DFT results

Formula, System, Functional, Remark, Result
monoclinic ZrO₂, "Re_Zr defect, lowest formation energy configuration for each q", DD-r2SCAN, the supercell may bias an open shell's anisotropy; not checked against measurements, "minimum principal component of the elastic dipole tensor for q = 0 (positive = expansive) -8.5 eV; P_2 (q = 0), elastic dipole tensor eigenvalue with P_1 ≤ P_2 ≤ P_3 (positive for expansion) -0.5 eV; P_1 in the 0 charge state (elastic dipole principal values ordered P_1 ≥ P_2 ≥ P_3, positive for dilatation of the crystal) 3.8 eV"
amorphous In-Zn oxide (In:Zn = 1:5), "O atom (bonded to 2 In and 2 Zn at 2.00 to 2.23 Å), defect-free, quenched sample 1", HSE06 on r2SCAN geometries, such values missed their lab check; a learned potential made the glass, nuclear quadrupole coupling constant C_Q of ¹⁷O -1.67 MHz